## bilayer of α-In2Se3 (fourfold side up) on α-In2Se3 (fourfold side down) midway between AbBcA BaCcB and AbBcA CbAaC stacking, sites lettered from the bottom, anions in capitals, in an applied vertical field D/ε0, positive upward, atoms held fixed
r²SCAN+rVV10 results
remark: not checked against measurements
energy relative to AbBcA BaCcB stacking at -2 V/nm: 21.57 meV per unit cell
energy relative to AbBcA BaCcB stacking at -1 V/nm: 21.76 meV per unit cell
energy relative to AbBcA BaCcB stacking at -0.4 V/nm: 21.85 meV per unit cell
energy relative to AbBcA BaCcB stacking at 0 V/nm: 21.91 meV per unit cell
energy relative to AbBcA BaCcB stacking at 0.4 V/nm: 21.96 meV per unit cell
energy relative to AbBcA BaCcB stacking at 1 V/nm: 22.03 meV per unit cell